Calculated properties

SnHfSr2O6 in C2/m (at 4 GPa) was studied in DFT-PBE, where its electron effective mass equals 0.40 m0.
tetragonal plumbous oxide was studied in LDA (VWN), where its electron effective mass equals 0.32 m0.
w-BN in P63mc (-1.2% uniaxial strain along [1-100]) was studied in GFN1-xTB (tight binding), where its electron effective mass equals 1.25 m0.
Within DFT (LDA), Al3Sc2B3N8 in Pm is found to have an electron effective mass of 1.17 m0.
ZnCdMg2O4 in P3m1 was studied in RPBE, where its electron effective mass equals 0.26 m0.
Cd2Zn2S3Se in P3m1 was studied in DFT-r2SCAN, where its electron effective mass equals 0.16 m0.
Within DFT-PBE, orthorhombic perovskite sodium trifluorozincate (+3% biaxial strain in the (001) plane) is found to have an electron effective mass of 0.50 m0.
TiSiO4 in P-6m2 (+3% uniaxial strain along [1-100]) was studied in DFT (LDA) (remark: doubtful), where its electron effective mass equals 6.78 m0.
Within DFT-PBEsol, AgKH2O2 in Pm is found to have an electron effective mass of 0.47 m0.
Mg2Zn2S3Se in P3m1 (+2.4% biaxial strain in the (10-10) plane) was studied in DFT-PBEsol, where its electron effective mass equals 0.18 m0.
Within DFT-PBE, Al2Ga3InN6 in P-4m2 is found to have an electron effective mass of 0.19 m0.
Within GFN1-xTB (tight binding), WMoSSe3 in P3m1 (-1.5% biaxial strain in the (0001) plane) is found to have an electron effective mass of 0.71 m0.
Within DFT-PBE, Al4GaInN6 in P3m1 (+1.5% biaxial strain in the (0001) plane) is found to have an electron effective mass of 0.28 m0.
Within MS2, Ga8PAs7 in Pm is found to have an electron effective mass of 0.05 m0.
monoclinic nickel tungsten oxide (-1.5% uniaxial strain along [001]) was studied in PBEsol+U, where its electron effective mass equals 1.22 m0.
Within DFT-PBEsol, Zr2SrBaO6 in Imm2 is found to have an electron effective mass of 0.65 m0.
LaSi2NbO8 in I-4m2 was studied in DFT-PBEsol (remark: doubtful: the k-points may have missed a band edge, or a crossing of bands), where its electron effective mass equals 3.66 m0.
AlBN2 in P-6m2 was studied in rev-vdW-DF2, where its electron effective mass equals 0.79 m0.
Within GLLB-SC, A-type yttrium sesquioxide in P-3m1 (at 5 GPa) is found to have an electron effective mass of 0.91 m0.
Within DFT-PBEsol, AlInO3 in R32 (on the lattice of InGaO3) is found to have an electron effective mass of 0.23 m0.
antifluorite sodium monoxide (+4.5% shear strain between [001] and [110]) was studied in r2SCAN+D3(BJ), where its electron effective mass equals 0.37 m0.
TlLuSSe in R3m was studied in PW91, where its electron effective mass equals 0.94 m0.
As measured, unstrained HgTe (phase not stated) has an electron mass of 0.031 m_e (4.4 K, Γ8 band, interband magnetoabsorption). Within DFT-PBEsol, HgTe (mercury(II) telluride) in P3_221 (-1% biaxial strain in the (0001) plane) (remark: doubtful: the gap is so narrow that the bands may be inverted) is found to have an electron effective mass of 0.27 m0.
GaB3N2P2 in P-6m2 was studied in DFT (LDA), where its electron effective mass equals 0.35 m0.